Calculated properties

compound  case  method  remark  result
the reaction NH3* → NH2* + H* on Ru(0001) precovered with 1.9 chd per nm²  1.59 nm² cell, chd: 1,3-cyclohexadiene  r2SCAN+rVV10//rev-vdW-DF2  the same calculation in rev-vdW-DF2 missed its lab check on clean surfaces' barriers  activation barrier from the adsorbed reactant 1.29 eV; reverse activation barrier from the separately adsorbed products 1.61 eV
reaction PhMe* → cyclo[C(CH2)CHCHCHCHCH]* + H* on Mo(110)  -  RPBE//rev-vdW-DF2  -  activation barrier from the adsorbed reactant 0.33 eV; energy of the transition state relative to the gas-phase reactant -0.48 eV